Simulation summary

| compound | system | functional | remark | Ea (from the adsorbed state) [eV] | ETS relative to the separated reactants [eV] | reverse activation energy from an intermediate [eV] | maximum rise in energy from any state to a later one on the full reaction and desorption profile [eV] |
|---|---|---|---|---|---|---|---|
| (101) face of α-cristobalite (SiO2) bearing 4.9 single silanols (≡Si–OH) per square nanometre | reaction O-H* + BCl3 + NMe3 → O-BCl2* + NMe3·HCl (first ligand exchange), simulation box cross-sectional area: 1.63 nm2 | rev-vdW-DF2//r²SCAN+rVV10 | r2SCAN+rVV10 missed its lab check on barriers; a higher saddle may lie on the way; other bonds change too | 0.80 | -1.20 | 1.49 | 1.40 |